Simulation summary

| crystal | system | theory | remark | result |
|---|---|---|---|---|
| AlN | Mg–Zr defect pair (Mg_Al–Zr_Al), charge -1, spin 1/2, about Cs symmetry, nucleus: Al with 4 N at 1.84 to 1.90 Å, 3.25 Å from the atom with the most spin, mean of 2 alike | PBEsol on HSE06 geometries | the isotropic part lacks core polarization | isotropic ²⁷Al hyperfine coupling a 14.4 MHz; axial ²⁷Al hyperfine coupling b (A∥ = a + 2b) 1.25 MHz |
| NiCl2(10-14) | ligand transfer Cl* + CH3COOH → CH3COO* + HCl, which hands CH3COO to a top Ni atom (originally bonded to 5 Cl), 1.44 nm² cell | transition-state theory on HSE06-D3(BJ)//r2SCAN+rVV10 | r2SCAN+rVV10 missed its lab check on barriers; the products lie above the transition state | log10 of the rate of crossing the barrier in s⁻¹ (from the gas at 1 Torr, per free site, 150 °C) -2.5; log10 of the rate of crossing the barrier in s⁻¹ (from the gas at 1 Torr, per free site, 250 °C) -1.9; log10 of the rate of crossing the barrier in s⁻¹ (from the gas at 1 Torr, per free site, 350 °C) -1.4; log10 of the rate constant of crossing the barrier in s⁻¹ (from the adsorbed state, 150 °C) -0.8; log10 of the rate constant of crossing the barrier in s⁻¹ (from the adsorbed state, 250 °C) 1.8; log10 of the rate constant of crossing the barrier in s⁻¹ (from the adsorbed state, 350 °C) 3.6 |